Computed values

With DFT-r2SCAN, we obtain for As in an interstitial position in alpha-AlF3 (remark: the guest may have taken a host atom's site; this charge state isn't settled) a nearest-neighbour As–F distance, charge state 0 of 1.79 Å and a nearest-neighbour As–Al distance, charge state -2 of 2.28 Å.